Calculated properties

harmonic transition-state theory on RPBE//rev-vdW-DF2 run on surface reaction CH₃I_ads → CH₃_ads + I_ads on single-crystal Mo(321) finished: log10 of the forward rate constant in s⁻¹ (200 °C) = 10.1, log10 of the forward rate constant in s⁻¹ (300 °C) = 10.6, log10 of the forward rate constant in s⁻¹ (400 °C) = 10.9, log10 of the backward rate constant in s⁻¹ (300 °C, per site at unit coverages) = -8.8, log10 of the reaction probability per collision from the gas (300 °C) = -0.1
harmonic transition-state theory on optB88-vdW//rev-vdW-DF2 run on the reaction WBr5* + Si* → WBr4* + SiBr* on Si-terminated tetragonal WSi2(112) (remark: the same calculation in rev-vdW-DF2 missed its lab check on barriers; further bonds break past the saddle) finished: log10 of the forward rate constant in s⁻¹ (200 °C, per site at unit coverages) = 3.5, log10 of the forward rate constant in s⁻¹ (300 °C, per site at unit coverages) = 5.1, log10 of the forward rate constant in s⁻¹ (400 °C, per site at unit coverages) = 6.2
harmonic transition-state theory on RPBE//rev-vdW-DF2 run on surface reaction Al(CH₃CH(CH₂)CH₃)3Cl(ads) → Al(CH₃CH(CH₂)CH₃)2Cl(ads) + CH₃CH(CH₂)CH₃(ads) on CoAl(110) with mixed Al/Co termination (remark: an earlier saddle may be higher) finished: log10 of the forward rate constant in s⁻¹ (200 °C) = 10.9, log10 of the forward rate constant in s⁻¹ (300 °C) = 11.3, log10 of the forward rate constant in s⁻¹ (400 °C) = 11.5, log10 of the backward rate constant in s⁻¹ (300 °C, per site at unit coverages) = 1.9
harmonic transition-state theory on r²SCAN+rVV10//rev-vdW-DF2 run on surface reaction CH₃CNC_ads → CH₂CNC_ads + H_ads on single-crystal Ru(101̄5) (remark: the same calculation in rev-vdW-DF2 missed its lab check on barriers) finished: log10 of the forward rate constant in s⁻¹ (200 °C) = 8.5, log10 of the forward rate constant in s⁻¹ (300 °C) = 9.2, log10 of the forward rate constant in s⁻¹ (400 °C) = 9.6, log10 of the backward rate constant in s⁻¹ (300 °C, per site at unit coverages) = 7.3
harmonic transition-state theory on optB88-vdW//rev-vdW-DF2 run on reaction Cu(hfac)2* → Cu(hfac)* + hfac* on Al-terminated θ-CuAl2(001) precovered with 2.7 CH3 per nm², 1.83 nm² cell, hfac: hexafluoroacetylacetonate (remark: the same calculation in rev-vdW-DF2 missed its lab check on clean surfaces' barriers; the surface itself rearranges; it may split as it lands; the saddle has no imaginary mode on a rigid slab; may be too fast, as any rise to the separated fragments isn't counted) finished: log10 of the forward rate constant in s⁻¹ (200 °C) = 11.6, log10 of the forward rate constant in s⁻¹ (300 °C) = 11.7, log10 of the forward rate constant in s⁻¹ (400 °C) = 11.8
harmonic transition-state theory on RPBE//rev-vdW-DF2 run on reaction cyclo[C(CCH2)CCHCHCH]* → cyclo[C(C)CCHCHCH]* + CH2* on Ni/Si-terminated NiSi(111) (remark: the barrier may be too low, as DFT didn't follow the whole path) finished: log10 of the forward rate constant in s⁻¹ (200 °C) = 0.8, log10 of the forward rate constant in s⁻¹ (300 °C) = 3.1, log10 of the forward rate constant in s⁻¹ (400 °C) = 4.7
harmonic transition-state theory on optB88-vdW//rev-vdW-DF2 run on CNC(CH3)(O)NC(a) → CNC(CH3)NC(a) + O(a) on the Rh(111) facet (remark: the same calculation in rev-vdW-DF2 missed its lab check on barriers) finished: log10 of the forward rate constant in s⁻¹ (200 °C) = 11.0, log10 of the forward rate constant in s⁻¹ (300 °C) = 11.3, log10 of the forward rate constant in s⁻¹ (400 °C) = 11.6, log10 of the backward rate constant in s⁻¹ (300 °C, per site at unit coverages) = -1.2
harmonic transition-state theory on r²SCAN+rVV10//rev-vdW-DF2 run on reaction AlCpI2* → AlI2* + (Cp)* on Al-terminated Al3Ti(110) (remark: the same calculation in rev-vdW-DF2 missed its lab check on barriers) finished: log10 of the forward rate constant in s⁻¹ (200 °C) = 7.7, log10 of the forward rate constant in s⁻¹ (300 °C) = 8.6, log10 of the forward rate constant in s⁻¹ (400 °C) = 9.2, log10 of the backward rate constant in s⁻¹ (300 °C, per site at unit coverages) = 9.2, log10 of the reaction probability per collision from the gas (300 °C) = 0.0
harmonic transition-state theory on optB88-vdW//rev-vdW-DF2 run on elementary step SiHF* → SiF* + H* on the Ru/Si-terminated (110) surface of RuSi in the CsCl structure type (remark: the same calculation in rev-vdW-DF2 missed its lab check on barriers) finished: log10 of the forward rate constant in s⁻¹ (200 °C) = 5.7, log10 of the forward rate constant in s⁻¹ (300 °C) = 7.0, log10 of the forward rate constant in s⁻¹ (400 °C) = 7.9, log10 of the backward rate constant in s⁻¹ (300 °C, per site at unit coverages) = 7.2
harmonic transition-state theory on rev-vdW-DF2 run on the reaction cyclo[CCH2CHCHCHCH2CH2CH]* → cyclo[CCHCH2CH2CHCHCHCH]* + H* on Si-terminated IrSi(011) (axes b < a < c) (remark: this method missed its lab check on barriers) finished: log10 of the forward rate constant in s⁻¹ (200 °C) = 8.5, log10 of the forward rate constant in s⁻¹ (300 °C) = 9.4, log10 of the forward rate constant in s⁻¹ (400 °C) = 10.0, log10 of the backward rate constant in s⁻¹ (300 °C, per site at unit coverages) = 8.8
harmonic transition-state theory on r²SCAN+rVV10//rev-vdW-DF2 run on H₂O₂* dissociation to 2 OH* on Ir(111) (remark: the same calculation in rev-vdW-DF2 missed its lab check on barriers) finished: log10 of the forward rate constant in s⁻¹ (200 °C) = 11.8, log10 of the forward rate constant in s⁻¹ (300 °C) = 12.0, log10 of the forward rate constant in s⁻¹ (400 °C) = 12.1, log10 of the backward rate constant in s⁻¹ (300 °C, per site at unit coverages) = -9.5, log10 of the reaction probability per collision from the gas (300 °C) = 0.0
harmonic transition-state theory on RPBE//rev-vdW-DF2 run on surface reaction cyclo[CH₂CH₂CH₂CHCH]* → cyclo[CH₂CH₂CHCHCH]* + H* on a C54-TiSi₂(111) surface terminated by Si (remark: the reactant is unbound in this method, so this means little) finished: log10 of the forward rate constant in s⁻¹ (200 °C) = 4.0, log10 of the forward rate constant in s⁻¹ (300 °C) = 5.7, log10 of the forward rate constant in s⁻¹ (400 °C) = 6.9
harmonic transition-state theory on RPBE//rev-vdW-DF2 run on reaction Ta(cyclo[CCHCHCHCH])* → Ta* + cyclo[CCHCHCHCH]* on N-terminated ε-TaN(10-11) (remark: a much lower path may exist) finished: log10 of the forward rate constant in s⁻¹ (200 °C) = -13.9, log10 of the forward rate constant in s⁻¹ (300 °C) = -9.1, log10 of the forward rate constant in s⁻¹ (400 °C) = -5.7, log10 of the backward rate constant in s⁻¹ (300 °C, per site at unit coverages) = 2.3
harmonic transition-state theory on rev-vdW-DF2 run on the reaction SiIOCH(CH2N(CH3)2)(CH3)* → dmap* + SiI* on Ni-terminated δ-Ni2Si(100) (axes b < a < c), dmap: 1-dimethylamino-2-propoxide (remark: this method missed its lab check on barriers; further bonds break past the saddle) finished: log10 of the forward rate constant in s⁻¹ (200 °C) = 2.1, log10 of the forward rate constant in s⁻¹ (300 °C) = 3.9, log10 of the forward rate constant in s⁻¹ (400 °C) = 5.2
harmonic transition-state theory on rev-vdW-DF2 run on elementary step CH₂C(O)CH₂O* + O* → CH₂C(O)CHO* + OH* on Cu(111) (remark: this method missed its lab check on barriers) finished: log10 of the forward rate constant in s⁻¹ (200 °C, per site at unit coverages) = 2.9, log10 of the forward rate constant in s⁻¹ (300 °C, per site at unit coverages) = 4.7, log10 of the forward rate constant in s⁻¹ (400 °C, per site at unit coverages) = 6.0, log10 of the backward rate constant in s⁻¹ (300 °C, per site at unit coverages) = 1.6
harmonic transition-state theory on optB88-vdW//rev-vdW-DF2 run on Al–Cl bond scission of AlCl* to Al* + Cl* over Co(0001) (remark: the same calculation in rev-vdW-DF2 missed its lab check on barriers) finished: log10 of the forward rate constant in s⁻¹ (200 °C) = 4.7, log10 of the forward rate constant in s⁻¹ (300 °C) = 6.0, log10 of the forward rate constant in s⁻¹ (400 °C) = 7.0, log10 of the backward rate constant in s⁻¹ (300 °C, per site at unit coverages) = 10.9, log10 of the reaction probability per collision from the gas (300 °C) = 0.0
harmonic transition-state theory on optB88-vdW//rev-vdW-DF2 run on reaction Ti(NH2)CpCl2* + H* → Ti(NH2)CpCl* + HCl* on N/Ti-terminated TiN(100) (remark: the same calculation in rev-vdW-DF2 missed its lab check on barriers; only an estimate, as no saddle converged; a reactant or product has no intact minimum) finished: log10 of the forward rate constant in s⁻¹ (200 °C, per site at unit coverages) = -14.6, log10 of the forward rate constant in s⁻¹ (300 °C, per site at unit coverages) = -9.5, log10 of the forward rate constant in s⁻¹ (400 °C, per site at unit coverages) = -5.9
harmonic transition-state theory on optB88-vdW//rev-vdW-DF2 run on elementary step CH₃C(CH)OH* + * → CH₃C(CH)O* + H* on RuAl(100) with Al termination (remark: the same calculation in rev-vdW-DF2 missed its lab check on barriers) finished: log10 of the forward rate constant in s⁻¹ (200 °C) = 9.7, log10 of the forward rate constant in s⁻¹ (300 °C) = 10.2, log10 of the forward rate constant in s⁻¹ (400 °C) = 10.5, log10 of the backward rate constant in s⁻¹ (300 °C, per site at unit coverages) = -0.1
harmonic transition-state theory on optB88-vdW//rev-vdW-DF2 run on AlH(CH₃)₂I* dissociation to AlH(CH₃)₂* + I* on the (110) face of the γ phase of TiAl, Al-terminated (remark: the same calculation in rev-vdW-DF2 missed its lab check on barriers; an adsorbate has partly split; only an estimate, as no saddle converged) finished: log10 of the forward rate constant in s⁻¹ (200 °C) = 10.1, log10 of the forward rate constant in s⁻¹ (300 °C) = 10.4, log10 of the forward rate constant in s⁻¹ (400 °C) = 10.7
harmonic transition-state theory on r²SCAN+rVV10//rev-vdW-DF2 run on decomposition SiH₄* → SiH₃* + H* over Si-terminated PtSi(011), indexed with b < a < c (remark: the same calculation in rev-vdW-DF2 missed its lab check on barriers) finished: log10 of the forward rate constant in s⁻¹ (200 °C) = 8.7, log10 of the forward rate constant in s⁻¹ (300 °C) = 9.2, log10 of the forward rate constant in s⁻¹ (400 °C) = 9.5, log10 of the backward rate constant in s⁻¹ (300 °C, per site at unit coverages) = -3.6, log10 of the reaction probability per collision from the gas (300 °C) = -2.6
harmonic transition-state theory on RPBE//rev-vdW-DF2 run on reaction Mo((CH3)3CN)2(N(CH3)2)2(NH)* → Mo((CH3)3CN)2(N(CH3)2)2* + NH* on Mo/N-terminated β-Mo2N(001) finished: log10 of the forward rate constant in s⁻¹ (200 °C) = 8.4, log10 of the forward rate constant in s⁻¹ (300 °C) = 9.3, log10 of the forward rate constant in s⁻¹ (400 °C) = 9.9, log10 of the backward rate constant in s⁻¹ (300 °C, per site at unit coverages) = 2.8
harmonic transition-state theory on optB88-vdW//rev-vdW-DF2 run on CHNH* → CH* + NH* on Si-terminated tetragonal MoSi₂(112) (remark: the same calculation in rev-vdW-DF2 missed its lab check on barriers) finished: log10 of the forward rate constant in s⁻¹ (200 °C) = 5.6, log10 of the forward rate constant in s⁻¹ (300 °C) = 6.9, log10 of the forward rate constant in s⁻¹ (400 °C) = 7.8
harmonic transition-state theory on RPBE//rev-vdW-DF2 run on elementary step WCl₅* + Al* → WCl₄* + AlCl* on W(110) (remark: only an estimate, as no saddle converged) finished: log10 of the forward rate constant in s⁻¹ (200 °C, per site at unit coverages) = 11.6, log10 of the forward rate constant in s⁻¹ (300 °C, per site at unit coverages) = 11.8, log10 of the forward rate constant in s⁻¹ (400 °C, per site at unit coverages) = 11.9, log10 of the backward rate constant in s⁻¹ (300 °C, per site at unit coverages) = 2.4